Calculated properties

Mg3CdTe4 (space group P-43m), H on Te's site, an ordered alloy; DD-RSH-CAM; d_min(H–Mg), q = +1: 1.91 Å; H off-site displacement, q = +1: 1.04 Å; d_min(H–Mg), q = -1: 1.85 Å; H off-site displacement, q = -1: 1.59 Å